1. 5-layer stack of BN in Ab Bc Cb Bc Cb stacking, sites lettered from the bottom, anions in capitals: HSE06-D3(BJ) on r2SCAN+rVV10 geometries (remark: not checked against measurements) electrostatic potential jump from the vacuum below to the vacuum above 113.8 mV, vertical 2D polarization (up is positive) 1.008 pC/m
2. Cu(111) with one in four surface atoms substituted by Mo: GGA-PBEsol (remark: the added element's arrangement is assumed) work function φ 4.72 eV
3. amorphous SiO₂ surface with Si-CH₃ species at an areal density of 4.1 nm⁻², O atom (in C7H6O; bonded to C, and to Si of the surface) of reacted benzaldehyde (turned into C8H9O (with CH3 from the slab, on Si)), coverage 0.69 per nm²: r2SCAN+rVV10 (remark: one small patch, and a learned potential made the glass; other products may be lower) interatomic distance between bonded O and C atoms 1.43 Å, bond length between adsorbate O and surface Si 1.62 Å, z − z(top heavy atom of the adsorbate-free surface) -0.8 Å
4. gaseous Pd(PF3)2⁻, doublet, anion of: bis(trifluorophosphine)palladium: ωB97X-D3(BJ) Pd Hirshfeld charge 0.01 e, Hirshfeld charge on each trifluorophosphine ligand -0.51 e, Hirshfeld atomic spin population of palladium 0.29, Hirshfeld spin population on each trifluorophosphine ligand 0.35
5. HfZrO₄ (hafnium zirconium oxide) in Pc, no. 7, yttrium–hydrogen complex (Y(Zr)–Hᵢ), polar orthorhombic phase, Hf and Zr in alternate (001) planes, charge -2, C1 symmetry, local vibrational mode: the highest of 3: r²SCAN harmonic frequency shift on replacing the defect's hydrogen with deuterium -415.1 cm-1, harmonic H/D frequency ratio with the defect's H replaced by D 1.397
6. monoclinic HfO₂ in P2₁/c, no. 14, nitrogen–titanium complex (N(O)–Ti(Hf)), charge +3, at a 3-fold site of O, C1 symmetry, local vibrational mode: the only one: RPBE at r2SCAN's lattice (remark: its lab check passed, but had no case like this; the structure may be metastable in r2SCAN) harmonic frequency 900 cm-1
7. Al–Cl bond cleavage in adsorbed Al(CH₃CH(CH₂)CH₃)Cl to give adsorbed Al(CH₃CH(CH₂)CH₃) and Cl on Al/Sc-terminated Al₃Sc(111): rev-vdW-DF2 (remark: this method puts whole depositions too far uphill) energy change of the surface reaction, each species adsorbed on its own 0.06 eV
8. gas-phase reaction IrCp(CO)(PF3) → IrCp(PF3) + CO: r2SCAN-D4//PBE0-D3(BJ) (remark: not checked against measurements) bond dissociation enthalpy at 298 K 310.0 kJ mol⁻¹
9. ZnInGaO₄ (zinc indium gallium oxide) in R3m, no. 160, magnesium substituting for indium (Mg(In)), ordered model, charge -1, no free-carrier scattering, 1e20 defects/cm³: r2SCAN + T-matrix and Boltzmann transport (remark: this method missed its lab check on dopants that give free carriers; the real, disordered material conducts heat much less well) average defect scattering rate of 0.5 THz phonons from mass contrast alone 0.0093 ns⁻¹, average defect scattering rate of 1 THz phonons from mass contrast alone 0.13 ns⁻¹, average defect scattering rate of 1.5 THz phonons from mass contrast alone 0.67 ns⁻¹, average defect scattering rate of 2 THz phonons from mass contrast alone 1.5 ns⁻¹, average defect scattering rate of 3 THz phonons from mass contrast alone 12 ns⁻¹, average defect scattering rate of 4 THz phonons from mass contrast alone 26 ns⁻¹
10. HfSiO₄ in I4₁/amd, no. 141, vacancy–hydrogen complex (V(O)–Hᵢ), charge -1, C1 symmetry: RPBE at r2SCAN's lattice shortest H–Hf bond length at the defect 1.934 Å
11. free pair of neutral manganese and ruthenium atoms, lowest electronic state found, spin-unrestricted: scalar-relativistic r2SCAN (remark: spin-contaminated, so the true ground state's may differ) net unpaired electron count at an internuclear distance of 1.8 Å 3, net unpaired electron count at an internuclear distance of 2 Å 3
12. breaking of the Zr-O bond in a cluster model of ZrO₂, ZrF₃-OZr(OH)₃, on reaction with H₃PO₄ in the aqueous phase, 3 further explicit waters, etchant at 1 mol/L, a path on which the metal first binds the new group: ωB97M-V/SMD//B3LYP-D4 (remark: this method missed its lab check; includes the metal's uptake of water; the metal may hold too few waters; forms with a further bridge, which can be much lower, were left out) electronic energy of the third intermediate relative to the separated reactants (with the bond whole and a new group other than water on the metal) -231.8 kJ/mol, electronic energy of TS4 (Zr–O bond cleavage) relative to the separated reactants -163.5 kJ mol⁻¹, relative electronic energy of the product complex (separated reactants set to zero) -182.8 kJ mol⁻¹
13. free pair of neutral neon and calcium atoms, lowest electronic state found, spin-unrestricted: scalar-relativistic r2SCAN mean-square total spin ⟨S²⟩ at a distance of 2.6 Å 0.00, mean-square total spin ⟨S²⟩ at a distance of 2.8 Å 0.00, mean-square total spin ⟨S²⟩ at a distance of 3 Å 0.00, mean-square total spin ⟨S²⟩ at a distance of 3.25 Å 0.00, mean-square total spin ⟨S²⟩ at a distance of 3.5 Å 0.00
14. reaction Ru(chd)(CO)3* + O* → Ru(chd)(CO)2* + CO2* on Ru(0001) precovered with 7.5 O per nm², 1.59 nm² cell, chd: 1,3-cyclohexadiene: RPBE//rev-vdW-DF2 (remark: the barrier may be too low, as DFT didn't follow the whole path; DFT didn't follow the whole path) activation energy relative to the separately adsorbed reactants 2.12 eV
15. gaseous C8H23O4Si4 (SMILES [CH2][Si]1(C)O[Si](C)(C)O[Si](C)(C)O[Si](C)(C)O1): ωB97M-V//ωB97X-D3(BJ) (remark: not checked against measurements) EA (adiabatic) 1.44 eV
16. gaseous Rh(C4H6)⁻, singlet, anion of: (butadiene)rhodium: ωB97X-D3(BJ) (remark: a ground state's spin is unsure) shortest Rh–C bond length (central atom to ligand) 1.987 Å, longest centre–ligand distance r_max(Rh–C) 2.252 Å
17. alpha-GaN, palladium substituting for gallium (Pd(Ga)): r2SCAN with HSE06 band edges (remark: such peaks were too low in GaN) peak emission energy E_em for hole capture at charge -1 (if radiative) 1.76 eV
18. SiBr₂Cl₂/Mo₅Si₃(110) (Si-terminated): detailed balance with unit sticking on r2SCAN+rVV10//rev-vdW-DF2 (remark: the same calculation in rev-vdW-DF2 missed its lab check on binding energies) log10 k_des (s⁻¹) at 200 °C 12.2, log10 k_des (s⁻¹) at 300 °C 13.0, log10 k_des (s⁻¹) at 400 °C 13.4
19. Au grown pseudomorphically on Al(111), 1 monolayer: r2SCAN+rVV10 work function (WF) 4.95 eV, nearest-neighbour distance between first-layer atoms and substrate Al atoms 2.72 Å, abs(m_s) per atom in the topmost layer, Hirshfeld partitioning 0.00 μB, d-band center of the top layer relative to the Fermi level -4.55 eV
20. decomposition of CH₂C(O)CHC(CH₂)O* into CH₂CCHC(CH₂)O* and O* over Ni/Si-terminated NiSi(010) (lattice constants ordered b < a < c): harmonic transition-state theory on r2SCAN+rVV10//rev-vdW-DF2 (remark: the same calculation in rev-vdW-DF2 missed its lab check on barriers) base-10 logarithm of the forward reaction rate constant in s⁻¹ at 200 °C -3.0, base-10 logarithm of the forward reaction rate constant in s⁻¹ at 300 °C -0.2, base-10 logarithm of the forward reaction rate constant in s⁻¹ at 400 °C 1.9, log10 of the reverse rate coefficient in s⁻¹ per surface site at 300 °C, for unit coverages of the reacting species -7.5
21. SiH₃SiHSiH₃ adsorbed on the Si-terminated CoSi₂(111) surface precovered with 16.1 Si atoms/nm², 1.12 nm² cell: r2SCAN+rVV10//rev-vdW-DF2 (remark: the same calculation in rev-vdW-DF2 missed its lab check on clean surfaces; a bond is so stretched that an adsorbate may be little more than its pieces; an adsorbed state may be short-lived) change in adsorbate binding energy from the clean surface (positive = weakened, negative = strengthened) 0.92 eV
22. O₂ molecule at an interstitial site in amorphous InGaZnO with an In:Ga:Zn ratio of 1:1:2, at a site beside a void where it rests at charge 0 as a triplet O2 molecule, with O bonded to no metal, and O bonded to no metal, Fermi level at the conduction band minimum, against O2 gas: HSE (remark: a learned potential made the glass; not checked against measurements, and a related check on crystals missed; without dispersion; one site in one model) defect formation energy E^f[X^q] for q = 0 1.30 eV, defect formation energy E^f[X^q] for q = -1 0.73 eV, defect formation energy E^f[X^q] for q = -2 0.65 eV
23. 4H-SiC in P6₃mc, no. 186, tin substituting for silicon (Sn(Si)), 4H polytype, hexagonal (h) Si site, neutral, 1e20 defects/cm³, averaged over directions: r2SCAN + T-matrix and Boltzmann transport (remark: this method missed its lab check) suppression of the phonon thermal conductivity at 300 K 61 %, added lattice thermal resistivity Δ(1/κ_L) at 300 K 3.6 m K/kW
24. amorphous Ga-Zn-O with Ga:Zn = 2:1, O atom (bonded to 2 Ga and 2 Zn; to 1 Ga and 2 Zn without the defect; 3.93 Å from the defect) at interstitial H (charge -1; as H on metal; nearest metals Zn at 1.7 Å, Zn at 1.8 Å, Zn at 1.9 Å, Ga at 3.1 Å and Ga at 3.5 Å): r²SCAN (remark: such values missed their lab check; a learned potential made the glass; usually not the lowest form at this charge; includes a lasting rearrangement of the glass) nuclear quadrupole coupling constant C_Q of ¹⁷O 2.92 MHz, asymmetry parameter of the nuclear quadrupole interaction 0.21
25. free pair of neutral aluminum and rhodium atoms, lowest electronic state found, spin-unrestricted: scalar-relativistic LDA (remark: unlike r2SCAN's) net unpaired electron count at an internuclear distance of 0.4 Å 0.00, net unpaired electron count at an internuclear distance of 0.45 Å 0.00, net unpaired electron count at an internuclear distance of 1 Å 0.00
26. electron-impact ion-pair formation from gas-phase Al(OH) giving Al⁺ + OH⁻: CCSD(T)//ωB97X-D3(BJ) (remark: not checked against measurements) thermodynamic threshold (T = 0 K) 9.81 eV
27. perovskite-phase BaZrO₃, (111) film at -2% biaxial strain, space group P-1: GGA-PBEsol (remark: not checked against measurements) strain energy relative to the unstrained cell 52.7 meV per formula unit, average in-plane normal stress (positive in tension) -6.0 GPa
28. a-In–Ga–Zn–O with cation ratio In:Ga:Zn = 1:1:4, Zn atom (bonded to 4 O at 1.89 to 2.04 Å), defect-free, quenched sample 1: r2SCAN with semicore states (remark: such values missed their lab check; a learned potential made the glass) ⁶⁷Zn quadrupole coupling constant (C_Q) 38.4 MHz
29. iPrOH adsorbed on bare Ta(110), coverage 0.81 per nm², reacted: split into C3H7O (on Ta) and H (on Ta), 1 O-H bond opened: r2SCAN+rVV10 (remark: this method missed its lab check; other products may be lower) E_ads for reactive adsorption from the gas phase (negative if exothermic) -3.93 eV
30. the reaction CH3CH(O)CH2NCH2* → CH3CH(O)CH2NCH* + H* on Ni-terminated δ-Ni2Si(100) (axes b < a < c): r2SCAN+rVV10//rev-vdW-DF2 (remark: the same calculation in rev-vdW-DF2 missed its lab check) E_a from the adsorbed reactant 0.36 eV
31. reaction MoH2Cp2* → MoH2(cyclo[CCHCHCHCH])(Cp)* + H* on Mo(110) precovered with 11.4 NH per nm², 1.75 nm² cell: RPBE//rev-vdW-DF2 (remark: the layer rearranges into a higher form than its reference, and a lower one may exist; the barrier may be too low, as DFT didn't follow the whole path; it binds differently on the clean surface) ΔE_TS relative to the clean surface (gas-phase reference for both) 4.56 eV
32. O atom loss from gaseous RuOF₂ to form RuF₂: ωB97M-V//ωB97X-D3(BJ) (remark: not checked against measurements) bond dissociation energy at 0 K 3.99 eV